DFT results

tantalum carbide (Ta₅C₆) (space group P6₃/mcm); DFT (PBEsol); lattice parameter a: 5.443 angstrom; unit cell dimension c: 10.02 angstrom; theoretical density: 12.62 g/cm³; average nearest-neighbour interatomic distance: 2.190 angstrom
GeSi₅ (space group I4̄m2), -0.5% biaxial strain parallel to (110); DFT (PBEsol); lattice parameter a: 3.874 angstrom; unit cell dimension c: 16.34 angstrom; theoretical density: 2.887 g/cm³; average nearest-neighbour interatomic distance: 2.361 angstrom; shortest bond length from Ge to its first coordination sphere: 2.390 angstrom; longest Ge–X distance (X = first-shell neighbor): 2.390 angstrom
iron nickel boride (FeNi₃B₃) (space group Cc), +0.8% biaxial strain parallel to (001); DFT (PBE); lattice parameter a: 6.424 angstrom; unit-cell edge length b: 4.955 angstrom; unit cell dimension c: 7.742 angstrom; theoretical density: 7.283 g/cm³; average nearest-neighbour interatomic distance: 1.985 angstrom; shortest bond length from Fe to its first coordination sphere: 2.034 angstrom
HfTeF₂ (space group P4/mmm), +2% biaxial strain parallel to (001); DFT (PBEsol) (remark: doubtful); lattice parameter a: 4.186 angstrom; shortest bond length from Hf to its first coordination sphere: 2.093 angstrom; longest Hf–X distance (X = first-shell neighbor): 2.093 angstrom
FePd2PtNi4 (space group P4mm), +2.25% uniaxial strain along [001]; DFT (PBE); lattice parameter a: 3.718 angstrom; unit cell dimension c: 7.475 angstrom; theoretical density: 11.23 g/cm³; average nearest-neighbour interatomic distance: 2.553 angstrom; shortest bond length from Pt to its first coordination sphere: 2.595 angstrom; longest Pt–X distance (X = first-shell neighbor): 2.797 angstrom
tantalum niobium carbide (TaNbC₂) (space group P4/mmm), +0.75% axial strain in the [110] direction; r2SCAN meta-GGA; lattice parameter a: 3.173 angstrom; unit cell dimension c: 4.467 angstrom; theoretical density: 11.00 g/cm³; average nearest-neighbour interatomic distance: 2.234 angstrom; shortest bond length from C to its first coordination sphere: 2.234 angstrom; longest C–X distance (X = first-shell neighbor): 2.254 angstrom
PtGe3Se3Te (space group P4/mmm); r2SCAN meta-GGA; lattice parameter a: 5.593 angstrom; unit cell dimension c: 5.500 angstrom; theoretical density: 7.503 g/cm³; average nearest-neighbour interatomic distance: 2.750 angstrom; shortest bond length from Pt to its first coordination sphere: 2.750 angstrom; longest Pt–X distance (X = first-shell neighbor): 2.797 angstrom
W₂Se₃Te (space group Imm2), -1.2% biaxial strain parallel to (010); PBE+D3(BJ); lattice parameter a: 3.293 angstrom; unit-cell edge length b: 26.45 angstrom; unit cell dimension c: 5.691 angstrom; theoretical density: 9.810 g/cm³; average nearest-neighbour interatomic distance: 2.561 angstrom; shortest bond length from Se to its first coordination sphere: 2.528 angstrom
BaCuSnO4 (space group I4mm), at 8 GPa; DFT (PBEsol); lattice parameter a: 3.763 angstrom; unit cell dimension c: 12.69 angstrom; theoretical density: 7.087 g/cm³; average nearest-neighbour interatomic distance: 2.075 angstrom; average of the 4 shortest interatomic distances from the Sn site: 2.110 angstrom
mercury sulfide (space group P6₃mc), +0.75% biaxial strain parallel to (0001); DFT (PBEsol); lattice parameter a: 4.196 angstrom; unit cell dimension c: 13.50 angstrom; theoretical density: 7.504 g/cm³; average nearest-neighbour interatomic distance: 2.555 angstrom; shortest bond length from Hg to its first coordination sphere: 2.555 angstrom; longest Hg–X distance (X = first-shell neighbor): 2.565 angstrom [observed: unstrained HgS (phase not stated): density = 8.1 g/cm³ (given as specific gravity)]
gallium aluminum nitride (Ga₅AlN₆) (space group R3), +1% axial strain in the [0001] direction; r2SCAN meta-GGA; lattice parameter a: 5.487 angstrom; unit cell dimension c: 15.64 angstrom; theoretical density: 5.615 g/cm³; average nearest-neighbour interatomic distance: 1.926 angstrom; shortest bond length from Ga to its first coordination sphere: 1.943 angstrom; longest Ga–X distance (X = first-shell neighbor): 1.969 angstrom
tungsten molybdenum sulfide (WMoS₄) (space group P6̄m2), +1.5% biaxial strain parallel to (0001); PBE+D3(BJ); lattice parameter a: 3.199 angstrom; unit cell dimension c: 12.06 angstrom; theoretical density: 6.341 g/cm³; average nearest-neighbour interatomic distance: 2.414 angstrom; shortest bond length from S to its first coordination sphere: 2.411 angstrom; longest S–X distance (X = first-shell neighbor): 2.417 angstrom
AlTaO₂Se₂ (space group Cmmm); DFT (PBEsol); lattice parameter a: 6.381 angstrom; unit-cell edge length b: 8.613 angstrom; unit cell dimension c: 3.346 angstrom; theoretical density: 7.185 g/cm³; average nearest-neighbour interatomic distance: 2.145 angstrom
tungsten titanium oxide (WTiO₄) (space group Cmmm), +1.2% axial strain in the [100] direction; DFT (PBE); lattice parameter a: 6.766 angstrom; unit-cell edge length b: 6.932 angstrom; unit cell dimension c: 2.858 angstrom; theoretical density: 7.325 g/cm³; average nearest-neighbour interatomic distance: 2.000 angstrom; shortest bond length from O to its first coordination sphere: 1.986 angstrom
Al₂AsSb (space group P4̄m2); DFT (PBEsol); lattice parameter a: 4.190 angstrom; unit cell dimension c: 5.926 angstrom; theoretical density: 4.001 g/cm³; average nearest-neighbour interatomic distance: 2.535 angstrom
zinc chromium aluminum oxide (Zn₄CrAlO₇) (space group P6₃/mmc); PBE+U; lattice parameter a: 3.210 angstrom; unit cell dimension c: 33.15 angstrom
cesium manganese thallium fluoride (CsMnTlF₆) (space group Imma); PBE+U; lattice parameter a: 7.818 angstrom; unit-cell edge length b: 8.186 angstrom; unit cell dimension c: 11.27 angstrom
Mg-La compound Mg₂La (space group Cmcm); r2SCAN meta-GGA; lattice parameter a: 3.342 angstrom; unit-cell edge length b: 17.96 angstrom; unit cell dimension c: 5.662 angstrom; theoretical density: 3.666 g/cm³; average nearest-neighbour interatomic distance: 3.319 angstrom; minimum pair distance r_min around Mg sites: 3.308 angstrom [observed: Mg2La (Fd-3m): density = 3.677 g/cm³]
tin molybdenum sulfide (SnMoS₄) (space group P3̄m1); rev-vdW-DF2; lattice parameter a: 3.476 angstrom; unit cell dimension c: 11.56 angstrom; theoretical density: 4.709 g/cm³; average nearest-neighbour interatomic distance: 2.503 angstrom
ferric chloride (space group Pm3̄m), at 2 GPa; DFT (PBEsol); lattice parameter a: 4.628 angstrom; theoretical density: 2.717 g/cm³; average nearest-neighbour interatomic distance: 2.314 angstrom; shortest bond length from Cl to its first coordination sphere: 2.314 angstrom; longest Cl–X distance (X = first-shell neighbor): 2.314 angstrom; (V − V_0)/V_0: -3.547 % [observed: FeCl3 (R-3) at ambient pressure: density = 2.898 g/cm³ (298 K)]
strontium yttrium gallium oxide (SrYGaO₄) (space group I4mm); DFT (PBE); lattice parameter a: 3.839 angstrom; unit cell dimension c: 12.26 angstrom; theoretical density: 5.702 g/cm³; average nearest-neighbour interatomic distance: 2.079 angstrom; shortest bond length from O to its first coordination sphere: 1.927 angstrom; longest O–X distance (X = first-shell neighbor): 2.329 angstrom
Mn-Fe compound MnFe₃ (space group P4/mmm); DFT (PBEsol); lattice parameter a: 2.766 angstrom; unit cell dimension c: 5.619 angstrom; theoretical density: 8.593 g/cm³; average nearest-neighbour interatomic distance: 2.406 angstrom
ruthenium cobalt nickel silicide (RuCo₂NiSi₈) (space group R3m); DFT (PBE); lattice parameter a: 3.808 angstrom; unit cell dimension c: 38.67 angstrom; theoretical density: 5.153 g/cm³; average nearest-neighbour interatomic distance: 2.317 angstrom; shortest bond length from Si to its first coordination sphere: 2.257 angstrom; longest Si–X distance (X = first-shell neighbor): 2.750 angstrom
vanadium(II) chloride (space group C2/m); PBE+D3(BJ); lattice parameter a: 5.829 angstrom; unit-cell edge length b: 3.583 angstrom; unit cell dimension c: 5.794 angstrom; theoretical density: 3.346 g/cm³; average nearest-neighbour interatomic distance: 2.448 angstrom; lattice angle β of the conventional cell: 92.09 ° [observed: VCl2 (hexagonal, P-3m1): density = 3.09 g/cm³]